| compound | symmetry | case | theory | remark | result |
|---|---|---|---|---|---|
| S | Pnnm | -1.5% biaxial strain in the (001) plane | rev-vdW-DF2 | doubtful | hole mass (harmonic mean over directions) 1.460 m_e |
| HgZnS2 | P63mc, hexagonal | - | DFT (PBEsol) | - | hole mass (harmonic mean over directions) 0.162 m_e; shear modulus (Hill average) 22.70 GPa; Young's modulus (Hill average) 61.18 GPa; elastic constant C11 92.44 GPa; elastic constant C12 51.16 GPa |